First-principles data

Crystal	System	Functional	Remark	Result
Mg + K system (two neutral atoms in free space)	lowest electronic state found, classical scattering by the repulsive part of the potential, Mg striking K at rest, by laboratory energy	scalar-relativistic r2SCAN	not checked against measurements	nuclear stopping cross section per target atom at a projectile energy of 162 eV 247 eV Å²; nuclear stopping cross section per target atom at a projectile energy of 486 eV 369 eV Å²; nuclear stopping cross section per target atom at a projectile energy of 1622 eV 549 eV Å²; nuclear stopping cross section per target atom at a projectile energy of 4865 eV 682 eV Å²
Li + F system (two neutral atoms in free space)	lowest electronic state found, classical scattering by the repulsive part of the potential, Li striking F at rest, by laboratory energy	scalar-relativistic r2SCAN	not checked against measurements	nuclear stopping cross section per target atom at a projectile energy of 137 eV 51.4 eV Å²; nuclear stopping cross section per target atom at a projectile energy of 410 eV 63.0 eV Å²; nuclear stopping cross section per target atom at a projectile energy of 1365 eV 72.1 eV Å²; nuclear stopping cross section per target atom at a projectile energy of 4096 eV 64.6 eV Å²
an isolated pair of neutral P and Bi atoms	lowest electronic state found, classical scattering by the repulsive part of the potential, Bi striking P at rest, by laboratory energy	scalar-relativistic r2SCAN	not checked against measurements	nuclear stopping cross section per target atom at a projectile energy of 775 eV 787 eV Å²; nuclear stopping cross section per target atom at a projectile energy of 2324 eV 1440 eV Å²; nuclear stopping cross section per target atom at a projectile energy of 7747 eV 2550 eV Å²; nuclear stopping cross section per target atom at a projectile energy of 23241 eV 3840 eV Å²
an isolated pair of neutral He and Ir atoms	lowest electronic state found, classical scattering by the repulsive part of the potential, Ir striking He at rest, by laboratory energy	scalar-relativistic r2SCAN	not checked against measurements	nuclear stopping cross section per target atom at a projectile energy of 4902 eV 327 eV Å²; nuclear stopping cross section per target atom at a projectile energy of 14707 eV 533 eV Å²; nuclear stopping cross section per target atom at a projectile energy of 49023 eV 780 eV Å²; nuclear stopping cross section per target atom at a projectile energy of 147069 eV 940 eV Å²
an isolated pair of neutral Sc and I atoms	lowest electronic state found, classical scattering by the repulsive part of the potential, I striking Sc at rest, by laboratory energy	scalar-relativistic r2SCAN	not checked against measurements	nuclear stopping cross section per target atom at a projectile energy of 382 eV 734 eV Å²; nuclear stopping cross section per target atom at a projectile energy of 1147 eV 1310 eV Å²; nuclear stopping cross section per target atom at a projectile energy of 3823 eV 2180 eV Å²; nuclear stopping cross section per target atom at a projectile energy of 11469 eV 3290 eV Å²
an isolated pair of neutral Mo and Lu atoms	lowest electronic state found, classical scattering by the repulsive part of the potential, Mo striking Lu at rest, by laboratory energy	scalar-relativistic r2SCAN	not checked against measurements	nuclear stopping cross section per target atom at a projectile energy of 155 eV 332 eV Å²; nuclear stopping cross section per target atom at a projectile energy of 465 eV 665 eV Å²; nuclear stopping cross section per target atom at a projectile energy of 1548 eV 1310 eV Å²; nuclear stopping cross section per target atom at a projectile energy of 4645 eV 2210 eV Å²
O + Re system (two neutral atoms in free space)	lowest electronic state found, classical scattering by the repulsive part of the potential, O striking Re at rest, by laboratory energy	scalar-relativistic r2SCAN	not checked against measurements	nuclear stopping cross section per target atom at a projectile energy of 109 eV 43.0 eV Å²; nuclear stopping cross section per target atom at a projectile energy of 326 eV 82.0 eV Å²; nuclear stopping cross section per target atom at a projectile energy of 1086 eV 146 eV Å²; nuclear stopping cross section per target atom at a projectile energy of 3258 eV 214 eV Å²
Ca + Ru system (two neutral atoms in free space)	lowest electronic state found, classical scattering by the repulsive part of the potential, Ru striking Ca at rest, by laboratory energy	scalar-relativistic r2SCAN	not checked against measurements	nuclear stopping cross section per target atom at a projectile energy of 352 eV 534 eV Å²; nuclear stopping cross section per target atom at a projectile energy of 1057 eV 1020 eV Å²; nuclear stopping cross section per target atom at a projectile energy of 3522 eV 1890 eV Å²; nuclear stopping cross section per target atom at a projectile energy of 10565 eV 2810 eV Å²
Na + Co system (two neutral atoms in free space)	lowest electronic state found, classical scattering by the repulsive part of the potential, Co striking Na at rest, by laboratory energy	scalar-relativistic r2SCAN	not checked against measurements	nuclear stopping cross section per target atom at a projectile energy of 356 eV 386 eV Å²; nuclear stopping cross section per target atom at a projectile energy of 1069 eV 657 eV Å²; nuclear stopping cross section per target atom at a projectile energy of 3563 eV 1030 eV Å²; nuclear stopping cross section per target atom at a projectile energy of 10690 eV 1430 eV Å²
Se + Cs system (two neutral atoms in free space)	lowest electronic state found, classical scattering by the repulsive part of the potential, Cs striking Se at rest, by laboratory energy	scalar-relativistic r2SCAN	not checked against measurements	nuclear stopping cross section per target atom at a projectile energy of 268 eV 684 eV Å²; nuclear stopping cross section per target atom at a projectile energy of 805 eV 1250 eV Å²; nuclear stopping cross section per target atom at a projectile energy of 2683 eV 2260 eV Å²; nuclear stopping cross section per target atom at a projectile energy of 8049 eV 3530 eV Å²
Cd + Ba system (two neutral atoms in free space)	lowest electronic state found, classical scattering by the repulsive part of the potential, Cd striking Ba at rest, by laboratory energy	scalar-relativistic r2SCAN	not checked against measurements	nuclear stopping cross section per target atom at a projectile energy of 182 eV 510 eV Å²; nuclear stopping cross section per target atom at a projectile energy of 546 eV 978 eV Å²; nuclear stopping cross section per target atom at a projectile energy of 1819 eV 1870 eV Å²; nuclear stopping cross section per target atom at a projectile energy of 5456 eV 3010 eV Å²
Ta + Ir system (two neutral atoms in free space)	lowest electronic state found, classical scattering by the repulsive part of the potential, Ta striking Ir at rest, by laboratory energy	scalar-relativistic r2SCAN	not checked against measurements	nuclear stopping cross section per target atom at a projectile energy of 194 eV 489 eV Å²; nuclear stopping cross section per target atom at a projectile energy of 582 eV 1020 eV Å²; nuclear stopping cross section per target atom at a projectile energy of 1941 eV 2080 eV Å²; nuclear stopping cross section per target atom at a projectile energy of 5824 eV 3720 eV Å²